Calculated properties

6H-F3MgRb, interstitial hydrogen (H(i)), Δμ at the growth limit of lowest defect ΔHf | r²SCAN with HSE06 band edges | E_form (EF at midgap) 1.63 eV
Cu2GeHgSe2Te2 (C2, no. 5), magnesium substituting for copper (MgCu), Δμ at the growth limit of lowest defect ΔHf | r²SCAN+rVV10 with HSE06 band edges (remark: further charges may be stable) | E_form (EF at midgap) 0.65 eV
MgSc2Se4 spinel, selenium monovacancy (VSe), Δμ at the growth limit of lowest defect ΔHf | r²SCAN with HSE06 band edges (remark: further charges may be stable) | E_form (EF at midgap) 0.62 eV
Cu2MgS4Si (I-42m, no. 121), copper monovacancy (VCu), Δμ at the growth limit of lowest defect ΔHf | r²SCAN with HSE06 band edges | E_form (EF at midgap) 0.12 eV